First-principles data

crystal & space group & case & method & result \\
\hline
AgCd2GaS4 & I-42m & 300 K & r²SCAN & phonon frequency below which 50% of the heat is carried for a grain size of 100 nm 35 cm⁻¹; phonon frequency below which 90% of the heat is carried for a grain size of 100 nm 98 cm⁻¹ \\
Cu2CdSiSe2S2 & Fmm2 & - & r²SCAN & refractive index for light polarized along the a axis 2.697; refractive index for light polarized along the b axis 2.783; refractive index nc (E ∥ c) 2.753 \\